## [WO2(C2H2O3)(OH)(H2O)]⁻ in aqueous solution, octahedral, singlet, ligand bound by 1 alcohol O and 1 carboxyl O; ligand, in any protonation state: glycolate
B3LYP-D4/C-PCM with 12 explicit outer waters results
average tungsten–alcohol O bond length: 1.946 Å
⟨r(W–O_carboxyl)⟩: 2.172 Å
average W–O distance to the oxo ligands: 1.751 Å
mean W–OH bond distance: 1.932 Å
mean tungsten–oxygen distance for inner-sphere water ligands: 2.454 Å
number of solute–H···OH₂ hydrogen bonds to the outer waters: 2